Na2Zn(SeO4)2·2H2O [P-1, no. 2] by r²SCAN -> electron mass (at 10° from [011]) 0.50 m_e, electron mass (at 18° from [101]) 0.51 m_e, electron mass (at 12° from [110]) 0.53 m_e
C32H24N6O2 [P-1] by r2SCAN+rVV10 -> electron mass (at 11° from a) 3.0 m_e, electron mass (at 10° from the normal to the ab plane) 4.0 m_e, electron mass (at 3° from the normal to the ac plane) 19 m_e
YAuO3 (yttrium gold oxide) [P2_1/m, no. 11] by r²SCAN -> electron mass (along b) 0.93 m_e, electron mass (at 17° from c) 1.0 m_e, electron mass (at 17° from the normal to the bc plane) 2.6 m_e
Tl3HoSc2Te6 (thallium holmium scandium telluride) [C2/m, no. 12] by r2SCAN+rVV10 -> electron mass (along a) 0.53 m_e, electron mass (along b) 0.60 m_e, electron mass (normal to the ab plane) 22 m_e
RaGaH5 (radium gallium hydride) [P2_1, no. 4] by r²SCAN -> electron mass (along c) 0.36 m_e, electron mass (along b) 0.98 m_e, electron mass (normal to the bc plane) 1.7 m_e
Sc3GaO6 [R-3] by r²SCAN -> electron mass (in the ab plane) 3.8 m_e, electron mass (along c) 3.5 m_e
Cs3Mn2Br7 [I4/mmm] by r2SCAN+U+rVV10 -> electron mass (in the ab plane) 0.33 m_e, electron mass (along c) 1.1 m_e
RbK2ZnH5 [I4/mcm] by r²SCAN -> electron mass (in the ab plane) 0.84 m_e, electron mass (along c) 0.54 m_e
Rb3Ca2Cl7 [I4/mmm] by r2SCAN+rVV10 -> electron mass (in the ab plane) 0.45 m_e, electron mass (along c) 0.50 m_e
Hf2TiS6 (hafnium titanium sulfide) [C2/m, no. 12] by r2SCAN+rVV10 -> electron mass (along b) 0.35 m_e, electron mass (at 4° from a) 2.4 m_e, electron mass (at 4° from the normal to the ab plane) 14 m_e
CaSn2S3 [P-3m1] by r²SCAN -> electron mass (in the ab plane) 0.24 m_e, electron mass (along c) 0.48 m_e
Lu4Hf3O12 (lutetium hafnium oxide) [P-1, no. 2] by r²SCAN -> electron mass (at 7° from [01−1]) 1.1 m_e, electron mass (at 25° from [1−10]) 1.5 m_e, electron mass (at 28° from the normal to the bc plane) 3.0 m_e
Ba3GdRu2O9 (barium gadolinium ruthenium oxide) [P6_3/mmc, no. 194] by r²SCAN -> electron mass (in the ab plane) 2.1 m_e, electron mass (along c) 1.1 m_e
BaAgPuSe3 [Cmcm] by r2SCAN+rVV10 -> electron mass (along c) 3.1 m_e, electron mass (along a) 6.5 m_e
Cs2NpSe3 (cesium neptunium selenide) [C2/m, no. 12] by r2SCAN+rVV10 -> electron mass (along b) 9.6 m_e, electron mass (at 3° from a) 24 m_e
CaSrB2O5 [Pbca, no. 61] by r²SCAN -> electron mass (along c) 0.50 m_e, electron mass (along a) 0.52 m_e, electron mass (along b) 0.60 m_e
RuMo2Se4 (ruthenium molybdenum selenide) [P-1, no. 2] by r²SCAN -> electron mass (at 4° from [01−1]) 0.53 m_e, electron mass (at 9° from [011]) 1.1 m_e, electron mass (at 6° from the normal to the bc plane) 15 m_e
sodium bichromate [P-1, no. 2] by r²SCAN -> electron mass (at 23° from the normal to the ab plane) 7.0 m_e, electron mass (at 18° from [110]) 8.2 m_e, electron mass (at 20° from [1−10]) 13 m_e
Ti2K2O3Se2 [C2/m, no. 12] by r²SCAN -> electron mass (along b) 3.2 m_e, electron mass (at 2° from a) 4.1 m_e
Na3VBO7P [P2_1/m, no. 11] by r2SCAN+U -> electron mass (along b) 4.3 m_e
TbCsGeS4 [P2_1, no. 4] by r2SCAN+rVV10 -> electron mass (along b) 0.51 m_e, electron mass (along a) 2.3 m_e
Rb2K3Br5 (rubidium potassium bromide) [C2/m, no. 12] by r2SCAN+rVV10 -> electron mass (along b) 0.39 m_e, electron mass (along a) 0.42 m_e, electron mass (normal to the ab plane) 0.43 m_e
AuSCl5 [P2_1/c, no. 14] by r2SCAN+rVV10 -> electron mass (at 25° from [101]) 1.7 m_e, electron mass (along b) 6.4 m_e, electron mass (at 3° from [10−1]) 12 m_e
C3H7ClFN [P2_1/c, no. 14] by r2SCAN+rVV10 -> electron mass (at 16° from the normal to the bc plane) 1.0 m_e, electron mass (at 16° from c) 1.3 m_e, electron mass (along b) 4.1 m_e